Crystal & Symmetry & System & Functional & Remark & Result \\
\hline
gas-phase DEA reaction GaH(PH3) + e⁻ → Ga(PH3)⁻ + H & - & - & CCSD(T)//ωB97X-D3(BJ) & not checked against measurements & 0 K thermochemical limit for the reaction 2.50 eV \\
rhombohedral I3V & R-3 & - & rev-vdW-DF2 & not checked against measurements; open d shells are described poorly without a U & heat of formation at 298 K from solid vanadium and I2 gas at 1 bar, with harmonic phonons -0.772 eV atom⁻¹ \\
adsorbate-free Ir (111) facet & - & O atom (bonded to C, and to Ir of the surface) of intact adsorbed acetone, adsorbate coverage of 0.98 per nm² & PBEsol ΔSCF on r2SCAN+rVV10 geometries & not checked against measurements & core-level O 1s binding-energy shift (relative to O bonded to C in gaseous acetone, after adding the adsorbate-free surface's work function) -0.26 eV \\
methylated amorphous SiO2 with 2.8 × 10¹⁴ Si-CH3/cm² and 1.4 × 10¹⁴ OH/cm² (SiOCH model) & - & (1-ethyl-1,4-cyclohexadiene)(ethylbenzene)ruthenium adsorbed on a full inhibitor layer of butylphosphonic acid (bound by BuPO3H2 + OH* → PC4H10O3* + H2O; 0.7 per nm²), slab cell with a surface area of 1.45 nm² & rev-vdW-DF2//r2SCAN+rVV10 & not checked against measurements; one patch of a glass that a learned potential made; the slab may have a lower form & E_ads of the molecule (negative = bound) -0.85 eV \\
gas-phase dissociative ionization e⁻ + Ni(CO)3(SMe2) → Ni(CO)3 + Me2S⁺ + 2 e⁻ & - & - & PBE0-D3(BJ)//ωB97X-D3(BJ) & not checked against measurements & 0 K thermochemical limit for the reaction 9.28 eV \\
potassium interstitial in amorphous Si4O5N2 & - & EF = (E_VBM + E_CBM)/2 & DD-PBE0 on r2SCAN geometries & not checked against measurements; a learned potential made the glass & energetically favored charge state 1 e \\
tBuNHNH2 adsorbed on hydroxylated α-Al2O3(0001), with 15.3 bridging OH per nm² & - & 0.73 intact molecules per nm² & r2SCAN+rVV10 & - & deformation energy of the substrate 0.06 eV; ΔE_def of the adsorbate 0.05 eV; interaction energy of adsorbate and substrate frozen in their adsorbed geometries -1.02 eV; Ec^nl contribution to E_ads -0.35 eV \\
AlNi & Pm-3m & Ge on Ni's site at the antiphase boundary on (110), 1/2[1-11] shift, after a sideways translation away from the ideal geometry & RPBE on r2SCAN geometries & not checked against measurements & ΔE_seg (site adjacent to the fault plane, nearest position, negative = segregation favored) -0.641 eV \\
bare W(110) & - & reaction SiMe2(C2H4CF3)(NMe2) → C7H15F3NSi* + H* (by C-H scission; SiMe2(C2H4CF3)(NMe2) = (dimethylamino)dimethyl(3,3,3-trifluoropropyl)silane), 1.13 nm² cell & r2SCAN+rVV10 & - & Bader charge on the reacting W atom in the transition state 0.22 e; Bader charge on the reacting C atom in the transition state -1.01 e; Bader charge on the reacting H atom in the transition state -0.10 e \\
H2Se on clean CoSi2(111) with a Si-Co-Si trilayer termination & - & 0.91 intact molecules per nm² & RPBE & not checked against measurements; at best metastable, as a reacted form is lower in r2SCAN+rVV10 & electronic adsorption energy ΔE_ads, exothermic negative -0.25 eV \\
gaseous GeMe3(OCH2CF3)⁻ & - & doublet, anion of: trimethyl(2,2,2-trifluoroethoxy)germane & ωB97X-D3(BJ) & the ion is at best metastable & stockholder (Hirshfeld) charge on Ge 0.22 e; least positive partial charge on a single methyl ligand from Hirshfeld population analysis -0.27 e; highest Hirshfeld charge on any one methyl ligand -0.20 e; Hirshfeld charge on the 2,2,2-trifluoroethoxo ligand -0.54 e; Hirshfeld ρs(Ge) 0.53; lowest methyl ligand spin population (Hirshfeld) 0.03 \\
hydroxyl-covered monoclinic HfO2(001) with a bridging OH density of 7.6 × 10¹⁴ cm⁻² & - & O atom (in C5H7O2; bonded to C; accepting 2 H bonds from O) of reacted acetylacetone (enol) (split into C5H7O2 (on Hf) and H (on O)), adsorbate coverage of 0.95 per nm² & HSE06 ΔSCF on r2SCAN+rVV10 geometries & not checked against measurements; other products may be lower & O 1s core-electron binding energy (CEBE) shift referenced to O attached to C in an isolated Hacac molecule -1.04 eV \\